Simulation summary

With optB88-vdW, we obtain for W3Ta in Ama2, No. 40 (remark: doubtful) a density of electronic states g(E) within roughly 0.2 eV on either side of the Fermi level of 0.679 states/eV per atom.
Calculations on Pd2NiSn in P4/mmm, No. 123 with HSE12s yield a density of electronic states g(E) within roughly 0.2 eV on either side of the Fermi level of 0.260 states/eV per atom and an average electron speed at the Fermi level of 3.509 10⁵ m/s.
Calculations on Fr2WOCl5 in I4mm, No. 107 (+3% biaxial (001) strain at constant perpendicular cell length) with PBEsol (remark: doubtful: the average over energy may be far from the value at the Fermi level itself, and can even change the other way) yield a density of electronic states g(E) within roughly 0.2 eV on either side of the Fermi level of 0.524 states/eV per atom.
With LDA, we obtain for alpha-Ta2C in P-3m1 a density of electronic states g(E) within roughly 0.2 eV on either side of the Fermi level of 0.244 states/eV per atom and an average electron speed at the Fermi level of 4.348 10⁵ m/s.
Calculations on W3Rh in Pm-3m (on the lattice of W3Ag) with SCAN yield a density of electronic states g(E) within roughly 0.2 eV on either side of the Fermi level of 0.916 states/eV per atom and an average electron speed at the Fermi level of 5.960 10⁵ m/s.
Calculations on Sc3CoAu2 in P4/mmm, No. 123 with HSE06 yield a density of electronic states g(E) within roughly 0.2 eV on either side of the Fermi level of 0.520 states/eV per atom, a spin polarisation near the Fermi level of 1.24 % and a largest atomic spin magnetic moment of 1.772 μB.
With optB86b-vdW, we obtain for Y2CuZn in P4/mmm, No. 123 a density of electronic states g(E) within roughly 0.2 eV on either side of the Fermi level of 0.909 states/eV per atom and an average electron speed at the Fermi level of 3.063 10⁵ m/s.
Calculations on ScPd5Al4 in P4/mmm with HSE06 yield a density of electronic states g(E) within roughly 0.2 eV on either side of the Fermi level of 0.337 states/eV per atom.
With PBEsol, we obtain for Ti6PtAu in Pm-3, No. 200 (at the lattice parameters of Ti6PtIn) a density of electronic states g(E) within roughly 0.2 eV on either side of the Fermi level of 1.172 states/eV per atom.
Calculations on VInO2 in R-3m, No. 166 with LDA yield a density of electronic states g(E) within roughly 0.2 eV on either side of the Fermi level of 0.764 states/eV per atom, an average electron speed at the Fermi level of 2.501 10⁵ m/s and a largest atomic spin magnetic moment of 0.000 μB.
With PBEsol, we obtain for Ti2CAs in P63/mmc a density of electronic states g(E) within roughly 0.2 eV on either side of the Fermi level of 0.577 states/eV per atom, an arithmetic mean of the Voigt and Reuss shear moduli of 86.97 GPa, a VRH-averaged elastic modulus E of 225.1 GPa, a stiffness matrix element C11 of 246.4 GPa, a stiffness matrix element C12 of 150.8 GPa and a stiffness matrix element C13 of 133.4 GPa.
Calculations on HfAgGe in P-6m2, No. 187 with rev-vdW-DF2 yield a density of electronic states g(E) within roughly 0.2 eV on either side of the Fermi level of 0.619 states/eV per atom.
Calculations on Pt5InAl4 in P4/mmm with LDA yield a density of electronic states g(E) within roughly 0.2 eV on either side of the Fermi level of 0.307 states/eV per atom.
With MS-B86bl, we obtain for Ta3Nb4 in I4/mmm, No. 139 a density of electronic states g(E) within roughly 0.2 eV on either side of the Fermi level of 1.466 states/eV per atom.
Calculations on L12 TaRh3 (uniaxially strained by -3.6% along [110], zero transverse strain) with r²SCAN+SOC yield a density of electronic states g(E) within roughly 0.2 eV on either side of the Fermi level of 0.466 states/eV per atom, an average electron speed at the Fermi level of 5.779 10⁵ m/s, an energy difference ΔE with respect to the unstrained lattice of 35.03 meV/atom and an applied uniaxial stress (σ > 0 for tension) of -22.87 GPa.
Calculations on RbAs in Cmcm, No. 63 (at the lattice parameters of CsAs) with HSE06 yield a density of electronic states g(E) within roughly 0.2 eV on either side of the Fermi level of 0.365 states/eV per atom.
Calculations on Ti2NbV2Fe in C2/m (-1.5% biaxial strain in the (100) plane) with optB86b-vdW (remark: doubtful: the average over energy may be far from the value at the Fermi level itself, and can even change the other way) yield a density of electronic states g(E) within roughly 0.2 eV on either side of the Fermi level of 0.895 states/eV per atom.
With r2SCAN, we obtain for Nb2WMo in Fm-3m a density of electronic states g(E) within roughly 0.2 eV on either side of the Fermi level of 0.584 states/eV per atom and an average electron speed at the Fermi level of 8.079 10⁵ m/s.
Calculations on W3Zn in Pm-3n, No. 223 (at the lattice parameters of Nb3Zn) with HSE06 yield a density of electronic states g(E) within roughly 0.2 eV on either side of the Fermi level of 0.293 states/eV per atom.
Calculations on L21 ZrRu2Sn with optPBE-vdW yield a density of electronic states g(E) within roughly 0.2 eV on either side of the Fermi level of 0.126 states/eV per atom.
With r2SCAN, we obtain for ScRhPtZn in F-43m a density of electronic states g(E) within roughly 0.2 eV on either side of the Fermi level of 0.445 states/eV per atom, an average electron speed at the Fermi level of 3.943 10⁵ m/s, an intraband plasma frequency ωp (isotropic average) of 4.003 eV and a ρ0λ averaged over transport directions of 16.25 10⁻¹⁶ Ω m².
With HSE06, we obtain for Ga3AlN3As in P3m1, No. 156 a density of electronic states g(E) within roughly 0.2 eV on either side of the Fermi level of 0.045 states/eV per atom.
Calculations on Pt2CoAl3 in P4/mmm, No. 123 (uniaxially strained by +0.75% along [110]) with HSE06 yield a density of electronic states g(E) within roughly 0.2 eV on either side of the Fermi level of 0.232 states/eV per atom, an energy difference ΔE with respect to the unstrained lattice of 0.389 meV/atom and an applied uniaxial stress (σ > 0 for tension) of 1.597 GPa.
With r2SCAN, we obtain for Sc2Ag3 in I4/mmm, No. 139 (at a pressure of 7.5 GPa) a density of electronic states g(E) within roughly 0.2 eV on either side of the Fermi level of 0.587 states/eV per atom.
Calculations on RhPd5 in P4/mmm, No. 123 ((100) biaxial strain, ε = -2%) with r2SCAN yield a density of electronic states g(E) within roughly 0.2 eV on either side of the Fermi level of 1.835 states/eV per atom, an energy difference ΔE with respect to the unstrained lattice of 9.815 meV/atom and an average in-plane normal stress (+ tensile, − compressive) of -5.260 GPa.
Calculations on CoPdNi4 in P3m1 (+2.4% uniaxial strain along [11-20]) with WC yield a density of electronic states g(E) within roughly 0.2 eV on either side of the Fermi level of 1.442 states/eV per atom, a spin polarisation near the Fermi level of -74.70 % and a largest atomic spin magnetic moment of 1.782 μB.
Calculations on Ti4C3Si in Pmm2, No. 25 with MS-PBEl yield a density of electronic states g(E) within roughly 0.2 eV on either side of the Fermi level of 0.399 states/eV per atom.
Calculations on CuPt4 in I4/m, No. 87 with BLYP yield a density of electronic states g(E) within roughly 0.2 eV on either side of the Fermi level of 1.265 states/eV per atom.
Calculations on MgYGaGe2 in P3m1, No. 156 with MS-B86bl yield a density of electronic states g(E) within roughly 0.2 eV on either side of the Fermi level of 0.166 states/eV per atom.
With r²SCAN+SOC, we obtain for ordered Mg0.5Cd0.5PtIn in P-4m2, No. 115 a density of electronic states g(E) within roughly 0.2 eV on either side of the Fermi level of 0.405 states/eV per atom.
With AM05+SOC, we obtain for ordered HfS1.5Te0.5 in P3m1, No. 156 a density of electronic states g(E) within roughly 0.2 eV on either side of the Fermi level of 0.237 states/eV per atom.
Calculations on NbRuPt2 in P4/mmm with HSE06 yield a density of electronic states g(E) within roughly 0.2 eV on either side of the Fermi level of 0.513 states/eV per atom and an average electron speed at the Fermi level of 4.663 10⁵ m/s.